Computed values

Compound & Space group & Case & Theory & Result \\
\hline
mercury beryllium telluride (HgBe$_{2}$Te$_{3}$) & Cc & - & r²SCAN+rVV10 & energy of formation -0.34 eV/atom \\
Ba3 S5 Si1 & Pnma & (010) facet & r2SCAN & surface energy 0.46 J/m2 \\